Computed values

Cl3 Ga1 (P-1) (1.5 GPa) was studied in r2SCAN+D3(BJ), where its b lattice parameter equals 6.246 Å, its lattice parameter c equals 6.332 Å, its D_calc equals 3.005 g/cm^3 and its volume change equals -15.95 %. When Cl3 Ga1 (triclinic, P-1) at ambient pressure is measured, the density is 2.47 g/cm³.
Within r2SCAN+D3(BJ), Au1 C1 N1 O1 (Cmcm) (remark: doubtful) is found to have a b lattice parameter of 13.53 Å.
Within HSE06+D3, CaClI (C2/m) (+3% uniaxial strain along [001]) is found to have a b lattice parameter of 4.312 Å, a lattice parameter c of 7.646 Å, a D_calc of 3.073 g/cm^3, a mean nearest-neighbour (NN) spacing of 2.888 Å, a minimum first-shell coordination distance d_min of Ca of 2.756 Å and a longest Ca bond length in the first coordination shell of 2.777 Å.
Within DFT (PBEsol), TlHSiF6 (P1) (remark: doubtful) is found to have a b lattice parameter of 5.273 Å and a lattice parameter c of 5.638 Å.